4H-SiC:Bi (P63mc, [Bi] = 1.0×10²¹ cm⁻³, 2.08% of Si sites) (neutral dopant in a periodic supercell, quasi-cubic site with 4 C neighbors, undoped r2SCAN lattice parameters, 3m site symmetry, without SOC) was studied in r²SCAN (remark: not checked against measurements; another form is close in energy, and other methods may prefer it; its carriers are neither clearly free nor bound), where its mean energy of the majority-spin Bi s level in the conduction band (above the valence band edge) equals 2.57 eV, its bottom of the majority-spin Bi s level in the conduction band (above the valence band edge) equals 2.08 eV, its top of the majority-spin Bi s level in the conduction band (above the valence band edge) equals 2.79 eV, its filling of the majority-spin Bi s level in the conduction band equals 55 % and its share on Bi of the majority-spin Bi s level in the conduction band equals 30 %.